Simulation summary

[r²SCAN] Hf2ZrN (space group Cmmm): (ρλ)_max (worst transport axis) = 24.9 ×10⁻¹⁶ Ω m²
[r²SCAN+rVV10] Cs2AgHgCl5 (space group Cmc21): mean Cs Bader volume = 36.7 Å³, mean Ag Bader volume = 24.6 Å³, mean Hg Bader volume = 20.8 Å³, mean Cl Bader volume = 31.9 Å³